Simulation summary

Calculations on Rb2Cu2ThS4 (C2/m) with HSE06 yield a calculated E<sub>g</sub> (direct) of 1.98 eV. Calculations on CaFe2O4-type SrSc<sub>2</sub>O<sub>4</sub> with HSE06 yield a calculated E<sub>g</sub> (direct) of 5.15 eV.